Compound; Space group; System; Method; d ln ρe-ph/dT at T = 300 K (r2SCAN, SOC-corrected where applicable) [% per K]
Zr4Ir; I4/m, No. 87; -; Ziman's formula (on r2SCAN's electron-phonon coupling, with PBEsol's spin-orbit correction); 0.350
LuB2C2; P4/mbm; -; Ziman's formula (on r2SCAN's electron-phonon coupling, with PBEsol's spin-orbit correction); 0.459
HfTi3N4; Cmmm, No. 65; -; Ziman's formula (on r2SCAN's electron-phonon coupling, with PBEsol's spin-orbit correction); 0.417
NbW2B4; Immm, No. 71; -; Ziman's formula (on r2SCAN's electron-phonon coupling, with PBEsol's spin-orbit correction); 0.413
NiAuGe2; P-3m1, No. 164; -; Ziman's formula (on r2SCAN's electron-phonon coupling, with PBEsol's spin-orbit correction); 0.348
dihafnium nitride; Pnnm, No. 58; -; Ziman's formula (on r2SCAN's electron-phonon coupling, with PBEsol's spin-orbit correction); 0.405
Y3As2Te; P-3m1, No. 164; -; Ziman's formula (on r2SCAN's electron-phonon coupling, with PBEsol's spin-orbit correction); 0.363
CsCl-type ScIr; -; spin-orbit: if heavy; Ziman's formula (on r2SCAN's electron-phonon coupling, with PBEsol's spin-orbit correction); 0.368
Hf2CN; R-3m, No. 166; -; Ziman's formula (on r2SCAN's electron-phonon coupling, with PBEsol's spin-orbit correction); 0.457
Rh5Pt4; I4/mmm, No. 139; -; Ziman's formula (on r2SCAN's electron-phonon coupling, with PBEsol's spin-orbit correction); 0.360
YHf2N3; P-3m1, No. 164; -; Ziman's formula (on r2SCAN's electron-phonon coupling, with PBEsol's spin-orbit correction); 0.435
Hf2InP; P63/mmc; -; Ziman's formula (on r2SCAN's electron-phonon coupling, with PBEsol's spin-orbit correction); 0.351